First-principles data

Formula & Space group & Case & Theory & Remark & Result & measured \\
\hline
ZrMo3 & Immm & on the lattice of TiMo3 & PBEsol & - & calculated band gap 0.00 eV & - \\
AlB2-type NbB$_2$ & - & +2.4% biaxial strain in the (10-10) plane & MACE-MPA-0 (machine-learned potential) & - & energy relative to the unstrained cell 19.16 meV/atom; mean in-plane stress, positive in tension 13.13 GPa & - \\
Sr$_3$Mg$_3$In$_2$Ga & P-62m & on the lattice of Ca3Mg3In2Ga & HSE06 & doubtful & density of states within about 0.2 eV of the Fermi level 0.506 states/eV per atom & - \\
Ru$_3$AgCu$_4$ & P2/m & - & r²SCAN & - & density of states within about 0.2 eV of the Fermi level 0.932 states/eV per atom & - \\
CaZnCdSO$_6$ & R3 & - & PBEsol & doubtful: the cells may differ in a second way, such as a distortion that only some of them made, so their differences needn't come from the stated change & calculated smallest direct gap 2.089 eV & - \\
Al$_3$GaBP$_5$ & Cm & +2% uniaxial strain along [001] & r²SCAN & - & hole mass (harmonic mean over directions) 0.303 m_e; energy relative to the unstrained cell 2.831 meV/atom; uniaxial stress, positive in tension 2.508 GPa & - \\
CuPN2 & I-42d & -0.8% biaxial strain in the (100) plane & LDA & - & calculated band gap 1.84 eV & - \\
Hf$_2$SnS$_2$Se$_4$ & P3m1 & - & PET-OMat-S+D3(BJ) (machine-learned potential) & - & volume 23.8 Å³ per atom & - \\
C6H12AgN2O8 & P-1 & under 8 GPa & rVV10 & - & volume 7.5 Å³ per atom & - \\
Pt$_3$Cu$_2$ & R-3m & - & PET-OMAD-S (machine-learned potential) & - & volume 13.8 Å³ per atom & - \\
PdNiSn$_2$ & P4mm & - & LDA & - & density of states within about 0.2 eV of the Fermi level 0.390 states/eV per atom; mean Fermi velocity 5.958 10⁵ m/s & - \\
C7H4F2Se & P21/m & at 1 GPa & r2SCAN+D4 & - & hole mass (harmonic mean over directions) 0.690 m_e & - \\
Sn$_4$GaS$_8$ & F-43m & - & optB86b-vdW & - & density of states within about 0.4 eV of the Fermi level 0.477 states/eV per atom & - \\
GeSe$_2$ & P4$_1$2$_1$2 & - & r²SCAN & - & onset of strong absorption (10 per μm) 2.137 eV; reflectance at 589 nm 34.04 %; refractive index at 589 nm 3.764; refractive index at 193 nm 2.006; extinction coefficient at 193 nm 1.787 & GeSe2 (phase not stated): refractive index 2.83 (at 589 nm, middle principal value) \\
H$_4$FeO$_2$Br$_2$ & C2/m & spins up-down-up-down & PBEsol & - & mean distance to the nearest neighbour 1.391 Å & - \\
InB$_3$N$_4$ & Amm2 & - & PET-OMat-S (machine-learned potential) & - & volume 10.0 Å³ per atom & - \\